PBE+D3(BJ) predicts that Pb substituting for Au in AuSbTe2 (R3m) (1 in 7) has a mean density of states in a window of roughly ±0.4 eV centred on EF of 0.545 states/eV per atom. SevenNet-l3i5 (machine-learned potential) predicts that RuFe (C2/m) has a S-wave velocity of the polycrystalline material of 3.052 km/s and a Debye temperature from elastic constants of 442.5 K. LDA predicts that the NiCoFe (010) surface (Imm2) (5.2 Å film) has a net magnetic moment μ of 1.69 μB per atom. PBE+D3 predicts that O(P) (next to 2 Al and 2 Ga) in ordered Ga0.375Al0.625P (P3m1) (1 in 16) (remark: doubtful: the moment doesn't fit the electron count, so bands are partly filled on this k-mesh) has a cell spin magnetic moment of 0.556 Bohr magnetons and a largest atomic spin magnetic moment of 0.186 Bohr magnetons.